DFT results

crystal  space group  system  method  remark  result
GaAlBAs3  No. 20  -  HSE06  -  theoretical smallest direct gap 1.937 eV
ordered Mg0.5Zn0.5O  No. 31  biaxial ε_∥ = +1.6%, (001) plane  PBEsol  -  volume 12.4 Å³/atom
HfTiCN  No. 51  -  SCAN  -  formation energy -1.30 eV/atom
titanium(I) fluoride  No. 166  biaxial ε_∥ = +1%, (0001) plane  HSE06+D3(BJ)  -  volume 12.6 Å³/atom
Br3F  No. 36  4 GPa  LDA  -  theoretical smallest direct gap 1.088 eV
BiRhF6  R-3  -  PBEsol  -  static dielectric constant 9.2
ordered Cu2ZnSiSe2.5S1.5  No. 1  sheared by +6.75% between the [001] and [100] axes  r²SCAN+D3(BJ)  -  theoretical smallest direct gap 1.233 eV
Zr2NiGe  No. 11  -  LDA  -  density of states within about 0.2 eV of the Fermi level 0.973 states/eV per atom
Ta5V  No. 123  +3% uniaxial strain parallel to [110]  HSE06  -  theoretical band gap 0.00 eV
In2GaAsSb2  No. 115  6 GPa  HSE06  -  theoretical band gap 0.69 eV
MgZn3Se4  Pm  -  r²SCAN+D3(BJ)-ATM  doubtful: it includes the strain energy of another functional's geometry  formation energy -0.98 eV/atom
NiIn2  Fm-3m  -1% biaxial strain in the (001) plane  LDA (VWN)  -  density of states within about 0.2 eV of the Fermi level 0.440 states/eV per atom; mean Fermi velocity 9.711 10⁵ m/s